Calculations on InScN2 in P-3m1 (no spin) with DFT-r2SCAN yield a volume per atom of 12.0 Å3/atom.
Calculations on NiYB in Cmce (no spin) with DFT-r2SCAN yield a volume per atom of 15.2 Å3/atom.
With DFT-r2SCAN, we obtain for KCu2H3S2O10 in C2/m a volume per atom of 10.6 Å3/atom.
Calculations on Al2WN4 in P4122 with DFT-r2SCAN yield a volume per atom of 10.3 Å3/atom.
With DFT-r2SCAN, we obtain for TiGa2O2 in P2/m a volume per atom of 15.1 Å3/atom.
With r²SCAN+U, we obtain for Cu5MnO4 in C2/m a volume per atom of 12.1 Å3/atom.
With DFT-r2SCAN, we obtain for SrInRuO5 in Fmmm a volume per atom of 16.1 Å3/atom.
With r²SCAN+rVV10, we obtain for MoPt3P5 in Pca21 a volume per atom of 15.4 Å3/atom.
Calculations on MoV in Fd-3m with DFT-r2SCAN yield a volume per atom of 14.4 Å3/atom.
Calculations on MoN9 in Pm-3m with DFT-PBEsol yield a volume per atom of 25.7 Å3/atom.
Calculations on Pt3P4 in P21/c (no spin) with r²SCAN+rVV10 yield a volume per atom of 15.8 Å3/atom.
With DFT-r2SCAN, we obtain for Os2Na3Sb5 in Pc (no spin) a volume per atom of 27.9 Å3/atom.